Relaxed structures from a DFT study of interstitial C near the interface of nitrided SiO2 on the polar faces of 4H-SiC

They can include metastable forms and reference structures, such as a clean host or a free molecule. Learned potentials proposed many of the starting structures, and made any amorphous part.

A periodic cell (C167H6N26O124Si244, charge -1, net moment 1 μB), relaxed in HSE06:
567
Lattice="10.6704 11.089 0 -11.524 11.089 0 -0.4669 -0.38 26.8402" pbc="T T T"
C 7.556 11.793 0.546
C -3.537 11.793 0.56
C 3.287 7.297 0.704
C 0.203 7.954 0.687
C -9.496 13.155 0.724
C 1.6 13.154 0.729
C 2.859 18.384 0.706
C -0.224 19.037 0.696
C -0.972 2.946 0.805
C -4.763 6.522 0.762
C -1.397 14.032 0.82
C -5.189 17.611 0.767
C 1.214 5.072 0.867
N -2.726 8.792 0.907
N 8.372 8.79 0.909
N -5.693 9.569 0.891
N 5.402 9.57 0.889
N -0.556 10.976 0.918
N 10.541 10.974 0.912
N -6.519 12.469 0.946
N 4.573 12.469 0.94
C 0.784 16.152 0.884
N -1.852 5.833 1.018
N -8.649 10.253 0.962
N 2.447 10.254 0.961
N -4.43 14.701 0.994
N 6.662 14.702 0.982
N -7.331 15.378 0.994
N 3.762 15.377 0.993
N -2.279 16.916 1.03
Si -6.073 7.858 1.306
Si 5.024 7.859 1.306
Si 1.989 8.555 1.346
Si -1.054 9.294 1.312
Si -3.996 10.011 1.278
Si 7.1 10.011 1.272
Si -1.797 12.227 1.329
Si 9.294 12.227 1.311
Si 1.563 19.643 1.35
Si -1.48 20.381 1.315
Si 0.763 3.347 1.423
Si -2.327 4.144 1.439
Si 2.944 5.523 1.44
Si -3.054 7.083 1.419
Si -6.96 10.761 1.386
Si 4.135 10.762 1.383
Si -9.95 11.418 1.376
Si 1.147 11.418 1.378
Si -4.844 12.995 1.371
Si 6.249 12.996 1.359
Si -7.766 13.682 1.382
Si 3.329 13.681 1.382
Si 0.335 14.425 1.445
Si 2.515 16.61 1.445
Si -3.48 18.17 1.424
Si -0.163 6.26 1.475
Si -2.751 15.229 1.455
Si -5.684 15.871 1.457
Si 5.411 15.871 1.451
Si -0.591 17.342 1.488
C -6.107 7.776 3.215
C 4.991 7.777 3.214
C 1.989 8.502 3.239
C -0.974 9.246 3.219
C -3.971 10.034 3.2
C 7.125 10.035 3.196
C -1.844 12.228 3.228
C 9.238 12.23 3.201
C 6.273 12.95 3.245
C 1.563 19.589 3.243
C -1.4 20.333 3.223
C 0.74 3.356 3.28
C -2.275 4.098 3.299
C 2.879 5.571 3.304
C -0.124 6.302 3.321
C -3.123 7.064 3.289
C -6.957 10.735 3.265
C 4.138 10.737 3.264
C -9.955 11.479 3.261
C 1.148 11.473 3.263
C -4.816 12.949 3.256
C -7.814 13.685 3.271
C 3.28 13.683 3.271
C 0.314 14.427 3.307
C -2.696 15.181 3.318
C -5.67 15.922 3.317
C 5.423 15.923 3.312
C 2.452 16.656 3.309
C -0.55 17.381 3.334
C -3.548 18.151 3.294
Si 0.273 1.633 3.855
Si 2.447 3.836 3.916
Si -0.561 4.577 3.917
Si -3.548 5.337 3.929
Si 4.58 6.067 3.918
Si 1.587 6.793 3.917
Si -1.413 7.548 3.913
Si -4.402 8.303 3.875
Si 6.696 8.304 3.874
Si -7.389 9.007 3.879
Si 3.707 9.009 3.876
Si 0.72 9.743 3.883
Si -2.261 10.493 3.857
Si 8.834 10.495 3.851
Si -5.249 11.233 3.894
Si 5.846 11.235 3.888
Si -8.238 11.962 3.902
Si 2.856 11.961 3.904
Si -0.131 12.698 3.898
Si -3.121 13.446 3.906
Si 7.966 13.454 3.886
Si -6.099 14.182 3.91
Si 4.992 14.183 3.906
Si 2.022 14.92 3.924
Si -0.981 15.655 3.939
Si -3.97 16.423 3.937
Si 4.152 17.156 3.92
Si 1.16 17.878 3.923
Si -1.837 18.633 3.92
Si 0.294 20.832 3.886
C 0.246 1.661 5.713
C 2.438 3.839 5.795
C -0.571 4.599 5.787
C -3.552 5.337 5.805
C 4.577 6.065 5.801
C 1.584 6.796 5.802
C -1.416 7.552 5.794
C -4.404 8.287 5.78
C 6.694 8.287 5.777
C -7.38 8.998 5.781
C 3.71 9.004 5.778
C 0.727 9.739 5.777
C -2.26 10.486 5.758
C 8.832 10.49 5.753
C -5.248 11.228 5.789
C 5.845 11.231 5.786
C -8.234 11.959 5.794
C 2.86 11.961 5.793
C -0.13 12.699 5.786
C -3.117 13.443 5.796
C 7.956 13.46 5.769
C -6.093 14.184 5.792
C 4.992 14.188 5.79
C 2.014 14.92 5.801
C -0.979 15.663 5.815
C -3.969 16.419 5.813
C 4.149 17.153 5.803
C 1.16 17.878 5.805
C -1.836 18.633 5.8
C 0.308 20.833 5.786
Si -9.996 11.522 6.309
Si 0.707 3.371 6.386
Si -2.279 4.098 6.402
Si 2.871 5.565 6.42
Si -0.137 6.322 6.41
Si -3.12 7.057 6.424
Si -6.099 7.78 6.433
Si 4.995 7.784 6.423
Si 2.008 8.515 6.426
Si -0.979 9.267 6.415
Si -3.962 10.001 6.413
Si 7.128 10.004 6.411
Si -6.951 10.715 6.425
Si 4.14 10.728 6.417
Si 1.153 11.46 6.403
Si -1.837 12.203 6.401
Si 9.23 12.225 6.376
Si -4.824 12.948 6.429
Si 6.264 12.956 6.418
Si -7.8 13.689 6.407
Si 3.293 13.687 6.415
Si 0.304 14.426 6.416
Si -2.695 15.177 6.417
Si -5.675 15.913 6.428
Si 5.419 15.914 6.427
Si 2.448 16.644 6.422
Si -0.555 17.4 6.423
Si -3.544 18.145 6.425
Si 1.596 19.595 6.435
Si -1.404 20.359 6.414
C -10.27 11.794 8.084
C 9.143 12.243 8.243
C 0.678 3.464 8.256
C -2.291 4.109 8.272
C -5.253 4.814 8.313
C 2.877 5.566 8.296
C -0.145 6.353 8.283
C -3.109 7.049 8.314
C -6.08 7.754 8.327
C 4.998 7.773 8.31
C 2.013 8.512 8.321
C -0.963 9.273 8.305
C -3.919 9.985 8.303
C 7.124 9.995 8.303
C -6.846 10.671 8.309
C 4.14 10.718 8.311
C 1.158 11.452 8.28
C -1.834 12.198 8.277
C -4.829 12.943 8.318
C 6.237 12.961 8.303
C -7.798 13.682 8.274
C 3.297 13.674 8.289
C 0.304 14.424 8.294
C -2.7 15.18 8.286
C -5.677 15.907 8.313
C 2.465 16.592 8.296
C -0.553 17.409 8.298
C -3.537 18.137 8.314
C 1.644 19.468 8.316
C -1.391 20.366 8.296
Si 1.97 2.243 8.828
Si -1.031 2.863 8.853
Si -3.975 3.591 8.935
Si 1.144 5.154 8.887
Si -1.828 5.814 8.931
Si -2.654 8.768 8.945
Si 5.423 9.488 8.947
Si -0.541 10.99 8.937
Si 10.414 11.044 8.9
Si -3.533 11.716 8.941
Si 7.505 11.735 8.933
Si 4.554 12.446 8.94
Si 1.603 13.164 8.888
Si -1.434 13.929 8.868
Si -4.397 14.674 8.941
Si 0.739 16.18 8.895
Si -2.249 16.898 8.937
Si -5.246 17.632 8.947
Si -3.101 19.866 8.942
Si -4.808 6.53 8.952
Si 3.296 7.277 8.957
Si 0.298 8.041 8.952
Si -5.589 9.464 8.964
Si 2.433 10.232 8.955
Si -6.545 12.421 8.959
Si -7.381 15.408 8.951
Si 3.724 15.38 8.953
Si 2.899 18.271 8.973
Si -0.101 19.13 8.97
Si -8.346 9.911 9.11
C -9.626 11.053 9.09
C -1.015 2.838 10.703
C 1.163 5.116 10.747
C 1.621 13.149 10.746
C -9.478 13.219 10.681
C -1.435 13.921 10.714
C -0.187 -0.092 10.802
C -3.955 3.588 10.827
C -1.816 5.798 10.83
C -4.803 6.526 10.845
C -2.654 8.77 10.837
C 5.421 9.475 10.845
C -0.529 10.99 10.839
C -3.527 11.715 10.837
C 7.55 11.724 10.828
C 4.564 12.442 10.833
C -4.383 14.676 10.833
C 0.748 16.189 10.755
C -2.243 16.887 10.836
C -5.241 17.625 10.839
C -3.099 19.861 10.834
C -7.787 7.209 10.882
C 3.289 7.263 10.86
C 0.292 8.018 10.858
C -5.623 9.457 10.869
C 2.429 10.222 10.864
Si -9.865 11.382 10.927
C -6.536 12.424 10.856
C -7.372 15.403 10.857
C 3.733 15.388 10.86
C -0.118 19.112 10.879
C -8.489 10.052 11.004
Si 0.727 3.335 11.146
Si 0.309 14.418 11.143
Si -1.392 1.152 11.448
Si -2.226 4.06 11.433
Si -3.091 7.04 11.438
Si -1.809 12.23 11.436
Si -4.825 12.95 11.449
Si 6.271 12.955 11.44
Si -2.655 15.15 11.437
Si -3.526 18.134 11.436
Si -5.222 4.806 11.481
Si 2.848 5.53 11.487
Si -0.114 6.276 11.489
Si -6.089 7.73 11.509
Si 4.995 7.743 11.491
Si 1.995 8.487 11.485
Si -0.96 9.277 11.477
Si -3.94 9.987 11.472
Si 7.129 9.998 11.451
Si 4.147 10.715 11.46
Si 1.169 11.478 11.501
Si -7.836 13.668 11.468
Si 3.282 13.67 11.464
Si -5.658 15.902 11.477
Si 2.433 16.592 11.505
Si -0.537 17.366 11.494
Si -1.392 20.382 11.482
Si -9.072 8.421 11.574
Si -6.882 10.688 11.558
C 0.743 3.309 12.866
C 0.316 14.408 12.866
C -1.362 1.172 13.336
C -2.186 4.044 13.349
C -3.085 7.052 13.3
C 7.12 10.005 13.337
C 4.145 10.701 13.35
C -1.786 12.255 13.331
C -4.829 12.964 13.321
C 6.262 12.967 13.308
C -3.515 18.141 13.3
C -5.182 4.82 13.395
C 2.831 5.494 13.421
C -0.121 6.245 13.437
C -6.113 7.707 13.428
C 4.979 7.712 13.41
C -9.12 8.442 13.441
C 1.978 8.475 13.369
C -0.969 9.306 13.384
C -3.961 10.003 13.359
C -6.921 10.699 13.432
C -7.836 13.684 13.38
C 3.268 13.686 13.371
C -2.613 15.133 13.352
C -5.613 15.911 13.388
C 2.407 16.567 13.442
C -0.547 17.328 13.448
C -1.396 20.399 13.395
C 1.173 11.497 13.488
C -9.922 11.489 13.668
Si 0.404 1.797 13.891
Si -2.676 2.352 13.919
Si 2.213 3.723 13.883
Si -0.36 4.363 13.892
Si -3.42 5.322 13.918
Si 3.694 8.971 13.923
Si -2.271 10.55 13.949
Si 8.82 10.555 13.941
Si 5.838 11.243 13.939
Si -0.062 12.92 13.886
Si -3.106 13.443 13.923
Si 1.791 14.808 13.886
Si -0.794 15.462 13.891
Si -3.855 16.414 13.918
Si 4.557 5.951 14.046
Si -1.405 7.574 13.952
Si -4.381 8.255 13.975
Si 6.71 8.26 13.962
Si -7.4 8.964 13.97
Si -5.241 11.244 13.985
Si 2.916 11.965 14.001
Si -6.103 14.206 13.987
Si 5.002 14.205 13.987
Si -1.834 18.67 13.959
Si -6.534 5.949 14.058
Si 1.573 6.718 14.076
Si 0.731 9.734 14.063
Si -10.359 9.765 14.105
Si -8.208 11.957 14.055
Si 1.144 17.793 14.114
C 0.734 3.318 15.177
C 0.312 14.372 15.178
H 6.72 8.256 15.443
O -3.129 5.451 15.532
H -4.363 8.247 15.455
O 3.494 8.929 15.546
O -3.568 16.529 15.533
O -2.715 2.195 15.56
O -7.59 8.883 15.595
O -2.494 10.746 15.587
O 8.55 10.74 15.576
O 3.217 12.047 15.625
O -3.089 13.286 15.565
O 4.556 5.671 15.689
N -1.578 7.774 15.666
N -5.161 11.511 15.721
N 5.876 11.496 15.684
O -7.816 12.073 15.671
O 4.139 16.756 15.699
N -2.009 18.84 15.675
N 0.747 9.423 15.81
N -6.11 14.203 15.752
N 4.947 14.184 15.751
N 1.636 6.789 15.858
N 1.207 17.824 15.893
N 0.32 20.452 15.854
Si 7.498 11.846 16.179
Si -3.544 11.854 16.201
H 0.723 3.308 16.265
Si -8.962 8.384 16.304
Si 2.137 8.429 16.279
Si 4.632 12.547 16.285
Si -6.408 12.569 16.308
H 0.294 14.34 16.265
Si -2.1 6.32 16.425
Si -2.53 17.386 16.427
O -0.736 5.445 16.712
Si -0.605 8.772 16.692
Si -6.501 15.583 16.726
Si 4.594 15.574 16.732
O -1.171 16.495 16.708
Si -1.032 19.822 16.716
Si 0.617 6.253 17.172
Si 0.176 17.303 17.197
O -4.965 5.161 17.714
O -2.873 6.771 17.741
O 0.044 7.682 17.719
O -5.405 16.268 17.718
O -8.514 8.361 17.838
O 2.593 8.433 17.808
O -1.301 9.688 17.831
O -3.539 11.965 17.783
O 7.488 11.963 17.759
O -7.593 15.014 17.829
O 3.503 15.014 17.838
O -3.292 17.837 17.751
O -0.417 18.719 17.753
O -1.743 20.75 17.84
O -6.542 12.635 17.93
O 4.473 12.598 17.902
Si -4.214 6.341 18.515
Si -4.64 17.434 18.523
O 1.162 5.656 18.606
O 0.72 16.707 18.631
O -5.133 7.662 18.694
O 5.977 7.677 18.694
Si -7.501 13.674 18.747
Si 3.569 13.668 18.747
O 0.298 0.64 18.814
O -0.154 11.747 18.844
O -8.971 13.039 18.938
O 2.085 13.072 18.959
Si -1.078 10.463 19.223
Si -1.5 21.555 19.21
Si 2.472 8.857 19.342
O -5.059 10.33 19.29
O 6.043 10.339 19.312
Si -3.885 11.456 19.265
Si 7.206 11.473 19.258
Si -8.627 8.823 19.358
O -9.025 10.388 19.369
O 2.067 10.421 19.373
Si -9.782 11.807 19.547
Si 1.293 11.829 19.57
Si -5.557 8.835 19.726
Si 5.543 8.842 19.73
O -2.523 10.801 19.792
O 8.588 10.853 19.77
O -3.646 5.807 19.924
O -4.086 16.898 19.938
Si 0.689 6.379 20.018
O -7.143 8.767 19.986
O 3.953 8.785 19.97
Si 0.25 17.449 20.033
O -0.947 6.209 20.123
O 1.441 7.837 20.08
O -4.102 12.791 20.145
O 6.988 12.814 20.129
O -1.386 17.292 20.137
O 1.008 18.903 20.107
O -6.914 13.896 20.23
O 4.185 13.871 20.219
O -0.367 9.817 20.569
O -0.803 20.911 20.566
Si -2.286 5.511 20.745
O -2.603 14.962 20.846
Si -2.723 16.59 20.753
O -2.172 3.883 20.855
O -4.869 8.47 21.133
O 6.216 8.463 21.141
O -10.087 11.955 21.147
O 0.998 11.959 21.171
Si -3.184 2.703 21.327
Si -3.605 13.78 21.334
O 1.195 5.673 21.393
O 0.752 16.736 21.406
Si -6.398 13.701 21.742
Si 4.697 13.698 21.736
Si -10.881 10.695 21.82
Si 0.214 10.686 21.832
O -4.974 14.46 21.891
O 6.115 14.47 21.881
O -2.528 6.114 22.216
O -3.488 10.423 22.174
O 7.632 10.406 22.156
O -6.093 12.163 22.168
O 5.013 12.163 22.164
O -2.958 17.179 22.23
O -2.465 1.834 22.491
Si -4.485 9.208 22.497
Si 6.623 9.204 22.497
O -2.874 12.924 22.503
O -0.56 0.085 22.763
O -9.837 9.934 22.8
O 1.262 9.925 22.806
O -0.994 11.147 22.774
O -7.525 14.214 22.764
O 3.564 14.208 22.754
Si 1.294 5.785 22.996
Si -2.548 11.421 23.011
Si 8.551 11.423 22.995
Si 0.859 16.862 23.006
O -5.773 9.812 23.254
O 5.345 9.819 23.26
O 7.346 8.143 23.428
O -3.757 8.151 23.43
O 1.843 4.374 23.526
Si -3.364 6.601 23.486
O 2.338 6.924 23.459
Si -6.235 11.324 23.543
Si 4.866 11.328 23.54
O 1.413 15.455 23.542
Si -3.792 17.681 23.494
O 1.902 18.005 23.46
O -4.695 5.703 23.683
O -0.091 6.116 23.747
O -5.127 16.787 23.69
O -0.524 17.196 23.76
O -7.792 11.304 23.89
O 3.308 11.302 23.877
Si 3.188 3.668 24.037
Si 2.764 14.75 24.037
Si -9.063 10.366 24.161
Si 2.038 10.366 24.163
O -2.893 11.107 24.578
O 8.196 11.108 24.561
O -6.52 7.317 24.672
O 4.582 7.322 24.682
O 4.191 4.69 24.785
Si -5.806 5.869 24.833
Si 5.289 5.87 24.84
O -2.453 6.542 24.799
Si -8.114 7.525 24.795
Si 2.989 7.53 24.797
O -5.373 11.949 24.784
O 5.719 11.962 24.782
O 3.775 15.771 24.777
O -2.885 17.625 24.811
O -8.546 9.056 24.926
O 2.56 9.061 24.932
Si -0.97 6.055 25.104
O -10.012 11.235 25.129
O 1.09 11.236 25.13
O -8.88 13.636 25.068
O 2.224 13.63 25.072
Si -1.402 17.137 25.115
O -0.048 2.175 25.223
O -0.475 13.262 25.231
O -2.819 2.365 25.353
O -3.247 13.451 25.367
O -1.123 4.476 25.476
Si -3.916 11.951 25.526
Si 7.179 11.956 25.513
O -1.553 15.56 25.491
Si 1.427 1.664 25.689
Si 1.002 12.753 25.694
Si -1.362 2.917 25.831
Si -1.789 14.001 25.845
O 2.544 6.723 26.139
O -0.299 7.149 26.133
O 2.12 17.809 26.14
O -0.727 18.23 26.144
O -4.996 5.888 26.221
O -5.423 16.972 26.227
H 0.793 4.709 26.619
H 0.357 15.777 26.636
